{"formula": "HfZr2C3", "sg": "I4/mmm, No. 139", "xc": "r2SCAN+D3(BJ)+SOC", "E_f [eV atom⁻¹]": -1.11}